Calculated properties

* WTiV2O8 [P2/m], under an applied pressure of 8 GPa: PBEsol net magnetization 0.27 μ_B/atom
* YLaSi2O7 [C2]: PBE E_form -3.23 eV per atom
* ZrTiPb2 [Pmma], uniaxially strained by +1% along [100]: LDA volume 21.4 Å3/atom
* Co6PbSb [P4/mmm]: PBEsol calculated bandgap energy 0.00 eV
* AgLiTaNbO6 [R3]: SevenNet-l3i5 (machine-learned potential) volume 12.0 Å3/atom
* La3Sc [Imm2], uniaxially strained by -1.2% along [010]: LDA (remark: doubtful: the average over energy may be far from the value at the Fermi level itself, and can even change the other way) density of states N(E) averaged over approximately EF ± 0.2 eV 1.853 states/eV per atom
* SnSi2 [P-3m1]: r2SCAN density of states N(E) averaged over approximately EF ± 0.2 eV 0.215 states/eV per atom
* Co2Ni2SiGe3 [Pm], -0.8% isotropic strain within the (001) plane: PBEsol longest Co–X distance (X = first-shell neighbor) 2.861 Å, lattice strain Δd/d0 of the (001) planes 0.859 %